DFT results

Formula & Symmetry & Case & Theory & Remark & Result & measured \\
\hline
Sn2NiPtHf2 & R3m & - & PBEsol & - & harmonic mean of the directional hole effective masses 0.521 m_e; VRH shear modulus G 75.60 GPa; VRH-averaged elastic modulus E 193.5 GPa; C11 245.4 GPa; C12 99.16 GPa & - \\
In2Te5 & I4/m & (100) surface, 12.0 Å film & PBEsol & - & surface energy 0.2 J/m² & - \\
Sn2GeSiO8 & Cmmm & neutral tin vacancy, cell size N_atoms = 24 & revPBE & doubtful: the moment doesn't fit the electron count, so bands are partly filled on this k-mesh & net spin magnetization integrated over the cell 1.075 μ_B; maximum site-projected spin moment 0.198 μ_B & - \\
diamond cubic Sn (111) & - & 7.5 Å slab, dangling bonds saturated with H & PBEsol+D3 & - & calculated band gap Eg 0.4 eV & bulk Sn (α, Fd-3m): band gap 0.0 eV (0 K) \\
Cd4Te3Se & P-43m & - & revPBE+D3(BJ) & - & Debye temperature from elastic constants 148.0 K & - \\
chalcopyrite InCuSe2 (110) & - & 6.2 Å thick & AM05 & - & E_vac − E_CBM 4.2 eV & InCuSe2 (chalcopyrite, I-42d): electron affinity 4.58 eV (300 K) \\
ZrHf2S6 & C2/m & 2D sheet, 1L nanosheet & PBE+D3(BJ) & - & ionization potential 6.4 eV & - \\
GaTlSSe & - & arsenic atom occupying a sulfur lattice site in a sheet, dopant: As, 25% & PBE & - & height difference Δz between the highest and lowest atoms 5.595 angstrom; average of the 3 shortest interatomic distances from the doping site 2.467 angstrom; per-atom area change ΔA/A0 -2.299 % & - \\